Simulation summary

C12H8Ag3N3O7 (#2) / r2SCAN+rVV10 / mean net atomic charge of Ag from Bader analysis 0.64 e / mean net atomic charge of C from Bader analysis 0.46 e / mean net atomic charge of O from Bader analysis -0.94 e / mean net atomic charge of N from Bader analysis -0.57 e / mean net atomic charge of H from Bader analysis 0.11 e